Simulation summary

With PBEsol, we obtain for Si_Rh-V_Rh pair in RhSi (space group P2$_1$3, #198) (remark: the same calculation in r2SCAN missed its lab check on diffusion in compounds; a lower path may exist) an activation barrier for hopping of 2.81 eV and a diffusion activation energy Q, E$_f$ + E$_m$, stoichiometric composition at 300 °C of 7.99 eV.
Calculations on adsorbed atomic Si on Ni/Si-terminated Ni$_3$Si(111) (L1_2 structure) (non-reconstructed surface) with PBEsol (remark: the same calculation in r2SCAN missed its lab check on pure metals' adatoms) yield a saddle-point energy for migration relative to the initial site of 0.60 eV and a sum of formation and migration energies for diffusion, stoichiometric composition at 300 °C of 1.69 eV.
With PBEsol, we obtain for diffusion of interstitial lanthanum in 4H-SiC (space group P6$_3$mc, #186) (path: the lowest for long-range travel within one plane, charge +3) (remark: not checked against measurements) an activation barrier for hopping of 2.37 eV, a migration volume ΔV$_m$ = ∂E$_m$/∂P of -2.1 Å³, a dE_m/dε for in-plane biaxial strain, (001) plane (ε > 0 in tension) of 17 meV/%, a lower limit over orientations of the slope of hopping barrier versus tensile strain, uniaxial loading along [100] of -89 meV/% and an upper limit over orientations of the slope of hopping barrier versus tensile strain, uniaxial loading along [100] of 197 meV/%.
With RPBE, we obtain for an osmium-site vacancy (V$_{\mathrm{Os}}$) in OsAl (space group Pm$\bar{3}$m, #221) (remark: the same calculation in r2SCAN missed its lab check on diffusion in compounds; uses lower magnetic states in which it wasn't relaxed) an activation barrier for hopping of 2.72 eV and a diffusion activation energy Q, E$_f$ + E$_m$, stoichiometric composition at 300 °C of 4.06 eV.
Calculations on diffusion of interstitial silver in Ti (space group P6$_3$/mmc, #194) with RPBE on r2SCAN geometries (remark: not checked against measurements; activation energies built on it missed their lab check) yield an E$_m$ in the (001) plane of 0.56 eV and an interstitial migration energy E$_m$ along a path that never takes a substitutional site of 0.23 eV.
Calculations on vacancy-mediated migration of platinum in NiAl (space group Pm$\bar{3}$m, #221) (replacing nickel, with a nickel-site vacancy as its partner) with optB86b-vdW on r2SCAN geometries (remark: not checked against measurements; activation energies built on it missed their lab check) yield a migration barrier in all three dimensions of 2.75 eV and a highest saddle-point energy for solute jumps, relative to the most stable solute–vacancy pair of 2.75 eV.
With RPBE, we obtain for diffusion of the Si vacancy along the coincidence interface of B20 CoSi(001) with Ti-terminated TiN(111) (matched at 6:15 surface cells, rotated by 0°, TiN strained by 1.5% and -2.4%) (remark: the same calculation in r2SCAN missed its lab check; an idealized interface; not relaxed in its magnetic state; the interface was relaxed in a higher electronic state) a barrier height for diffusive migration along [100] of 1.39 eV, a barrier height for diffusive migration along [010] of 1.49 eV, an excess migration barrier over bulk for the easiest direction of 0.47 eV and a migration barrier in the easiest direction minus the bulk's, plus the segregation energy of -0.33 eV.
Calculations on the Ti adatom on Al/Ti-terminated Cmmm Al2Ti(010) (ideally cleaved at the most stable terminating plane, a shorter than b) with RPBE (remark: the same calculation in r2SCAN missed its lab check on pure metals' adatoms; its lowest form is Ti on Al's site plus Al adatom; uses lower magnetic states in which it wasn't relaxed) yield an E$_{m∥}$, migration barrier in the [100] direction of 0.71 eV, an activation energy for diffusion along [100] (formation + migration), stoichiometric crystal at 300 °C of 2.93 eV, an E$_{TS}$ − E(lowest metastable state) on the migration path along [100] of 0.71 eV, a migration energy barrier transverse to [100] of 0.71 eV, an activation energy Q for diffusion transverse to [100], formation plus migration, at exact stoichiometry and 300 °C of 2.93 eV and an E$_m$ across [100] (from the lowest metastable state on the path) of 0.71 eV.
With PBEsol, we obtain for diffusion of the Al vacancy in bulk CsCl-type RuAl (remark: not checked against measurements; not relaxed in its magnetic state) a barrier to migration of 2.68 eV.
With RPBE on r2SCAN geometries, we obtain for vacancy-mediated migration of molybdenum in Nb$_2$N (space group P$\bar{3}$1m, #162) (replacing niobium, with a niobium-site vacancy as its partner) (remark: not checked against measurements; a lower path may be missing; activation energies built on it missed their lab check) an E$_m$ in the (001) plane of 3.11 eV and a highest saddle-point energy for solute jumps, relative to the most stable solute–vacancy pair of 3.11 eV.
Calculations on Al_Cu-V_Cu pair in CuAl (space group C2/m, #12) (β = 125°) with RPBE (remark: the same calculation in r2SCAN missed its lab check on diffusion in compounds; a lower path may exist; the path runs obliquely to this direction) yield a c-axis migration barrier of 1.23 eV, an E$_a$ of diffusion along [001], formation energy included, stoichiometric material at 300 °C of 1.90 eV and a c-direction migration barrier E$_m$ (reference: lowest metastable intermediate on the path) of 1.16 eV.
Calculations on Li migration by the interstitial mechanism in wurtzite ZnO (space group P63mc) (path: the lowest for long-range travel along one line, charge +1) with r2SCAN (remark: not checked against measurements) yield an activation barrier for hopping of 0.62 eV.
Calculations on V$_{\mathrm{Ti}}$-mediated W$_{\mathrm{Ti}}$ diffusion in TiN (path: the lowest for long-range travel) with RPBE (remark: not checked against measurements) yield an activation barrier for hopping of 4.12 eV.
With r2SCAN, we obtain for vacancy-mediated migration of aluminum in Mo$_2$C (space group Pbcn, #60) (Mo-site substitution plus Mo vacancy, a < c < b cell convention) (remark: not checked against measurements; activation energies built on it missed their lab check) an energy barrier for migration parallel to [101] of 2.61 eV, an upper limit of the migration energy within the (010) plane of 2.64 eV, an upper limit on the migration energy for diffusion in all three dimensions of 2.65 eV and a highest saddle-point energy for solute jumps, relative to the most stable solute–vacancy pair of 2.39 eV.
With PBEsol on r2SCAN geometries, we obtain for diffusion of interstitial tungsten in Ta$_2$AlC (space group P6$_3$/mmc, #194) (remark: not checked against measurements) an E$_m$ in the (001) plane of 1.00 eV, an upper limit on the migration energy for diffusion in all three dimensions of 8.87 eV and a dissolution energy of W at the rate-limiting saddle point (reference: bulk tungsten) of 4.22 eV.
Calculations on Y on Al's site paired with one Al vacancy in Al3Y (space group P63/mmc) with r2SCAN (remark: this method missed its lab check on diffusion in compounds) yield an in-plane migration energy E$_m$ (⊥ c) of 2.55 eV, an E$_a$ for diffusion in the a–b plane, formation energy included, stoichiometric material at 300 °C of 6.18 eV, a c-axis migration barrier of 1.51 eV and an E$_a$ of diffusion along [001], formation energy included, stoichiometric material at 300 °C of 5.13 eV.
Calculations on vacancy-mediated migration of ruthenium in Mo (space group Im$\bar{3}$m, #229) (replacing molybdenum, with a molybdenum-site vacancy as its partner) with r2SCAN (remark: not checked against measurements) yield a migration barrier in all three dimensions of 1.28 eV, a highest saddle-point energy for solute jumps, relative to the most stable solute–vacancy pair of 1.16 eV and a solute–vacancy binding energy (positive = attractive) of 0.45 eV.
With PBEsol on r2SCAN geometries, we obtain for diffusion of interstitial copper in Ti$_2$AlN (space group P6$_3$/mmc, #194) (remark: not checked against measurements) an E$_m$ in the (001) plane of 0.61 eV, an upper limit on the migration energy for diffusion in all three dimensions of 6.41 eV and a dissolution energy of Cu at the rate-limiting saddle point (reference: bulk copper) of 1.80 eV.
Calculations on V$_{\mathrm{Ga}}$-mediated Be$_{\mathrm{Ga}}$ diffusion in GaN (path: the lowest for long-range travel within one plane, charge -4) with r2SCAN (remark: the pair may not be bound; not checked against measurements) yield an activation barrier for hopping of 1.94 eV.
With PBEsol on r2SCAN geometries, we obtain for Ag migration by the vacancy mechanism in MoN (space group Pnma) (on Mo's site, paired with a vacancy of Mo, axes b < c < a) (remark: not checked against measurements; the perfect host can distort, which makes this less sure; a structure wasn't relaxed in its final electronic state; activation energies built on it missed their lab check) an energy barrier for migration parallel to [010] of 3.15 eV, an upper limit of the migration energy within the (100) plane of 3.23 eV, an upper limit on the migration energy for diffusion in all three dimensions of 3.59 eV and a highest saddle-point energy for solute jumps, relative to the most stable solute–vacancy pair of 0.17 eV.
With PBEsol, we obtain for interstitial Si in ZrSi2 (space group Cmcm) (remark: the same calculation in r2SCAN missed its lab check on diffusion in compounds) a migration barrier along the a axis of 0.89 eV, an activation energy for diffusion along a (formation + migration), stoichiometric crystal at 300 °C of 3.82 eV, a migration barrier along b of 1.25 eV, a total diffusion barrier along the b axis including defect formation, at stoichiometry and 300 °C of 4.18 eV, a c-axis migration barrier of 0.93 eV and an E$_a$ of diffusion along [001], formation energy included, stoichiometric material at 300 °C of 3.86 eV.
Calculations on vacancy-mediated migration of nickel in WSi$_2$ (space group I4/mmm, #139) (replacing silicon, with a silicon-site vacancy as its partner) with optB86b-vdW on r2SCAN geometries (remark: not checked against measurements; a lower, disordered structure isn't counted; activation energies built on it missed their lab check) yield an E$_m$ in the (001) plane of 0.50 eV, an upper limit on the migration energy for diffusion in all three dimensions of 2.17 eV and a highest saddle-point energy for solute jumps, relative to the most stable solute–vacancy pair of 0.50 eV.
Calculations on Na migration by the interstitial mechanism in MgO (space group Fm-3m) (path: the lowest for long-range travel, charge +1) with PBEsol (remark: not checked against measurements) yield an activation barrier for hopping of 0.31 eV.
Calculations on the Rh adatom on fcc Rh(210) (bigger slab supercell, 180 atomic sites, without reconstruction) with RPBE (remark: the same calculation in r2SCAN missed its lab check; this ideal face wouldn't be stable in equilibrium) yield an E$_{m∥}$, migration barrier in the [001] direction of 1.22 eV and a migration energy barrier transverse to [001] of 1.22 eV.
Calculations on V$_{\mathrm{Hf}}$-mediated Zr$_{\mathrm{Hf}}$ diffusion in baddeleyite-type HfO$_2$ (path: the lowest for long-range travel along one line, charge -4) with r2SCAN (remark: not checked against measurements) yield an activation barrier for hopping of 3.17 eV.
With RPBE on r2SCAN geometries, we obtain for vacancy-mediated migration of aluminum in TiB$_2$ (space group P6/mmm, #191) (replacing titanium, with a titanium-site vacancy as its partner) (remark: not checked against measurements; activation energies built on it missed their lab check) an E$_m$ in the (001) plane of 5.36 eV, an upper limit on the migration energy for diffusion in all three dimensions of 8.36 eV and a highest saddle-point energy for solute jumps, relative to the most stable solute–vacancy pair of 1.80 eV.
With PBEsol on r2SCAN geometries, we obtain for vacancy-mediated migration of silver in Cu (space group Fm$\bar{3}$m, #225) (replacing copper, with a copper-site vacancy as its partner) (remark: not checked against measurements) a migration barrier in all three dimensions of 0.81 eV, a highest saddle-point energy for solute jumps, relative to the most stable solute–vacancy pair of 0.68 eV and a solute–vacancy binding energy (positive = attractive) of 0.14 eV.
Calculations on adsorbed atomic Lu on Al/Lu-terminated Al$_3$Lu(100) (L1_2 structure) (ideal surface with the energetically preferred termination) with r2SCAN (remark: this method missed its lab check on pure metals' adatoms; uses lower magnetic states in which it wasn't relaxed) yield a saddle-point energy for migration relative to the initial site of 0.11 eV and a sum of formation and migration energies for diffusion, stoichiometric composition at 300 °C of 3.03 eV.
Calculations on the Nb adatom on NbSi$_2$(11$\bar{2}$0) (C40 structure, Nb/Si termination) (ideal surface with the energetically preferred termination) with RPBE (remark: the same calculation in r2SCAN missed its lab check on pure metals' adatoms; a lower path may exist; this ideal face wouldn't be stable in equilibrium) yield a migration energy barrier transverse to [001] of 2.21 eV, an activation energy Q for diffusion transverse to [001], formation plus migration, at exact stoichiometry and 300 °C of 3.45 eV and an E$_m$ across [001] (from the lowest metastable state on the path) of 1.51 eV.
With r2SCAN, we obtain for a native aluminum interstitial (Al$_{\mathrm{i}}$) in Zr$_3$Al (space group Pm$\bar{3}$m, #221) (remark: this method missed its lab check on diffusion in compounds) an activation barrier for hopping of 0.13 eV and a diffusion activation energy Q, E$_f$ + E$_m$, stoichiometric composition at 300 °C of 3.97 eV.
Calculations on Pt migration by the interstitial mechanism in InGaZnO4 (space group P2/m) (with its cations ordered, path: the lowest for long-range travel along one line, charge +2) with PBEsol (remark: not checked against measurements) yield an activation barrier for hopping of 2.05 eV.
With PBEsol, we obtain for Zr migration by the interstitial mechanism in β-Si3N4 (space group P63/m) (path: the lowest for long-range travel along one line, charge +2) (remark: not checked against measurements) an activation barrier for hopping of 0.69 eV and a migration volume ΔV$_m$ = ∂E$_m$/∂P of -0.6 Å³.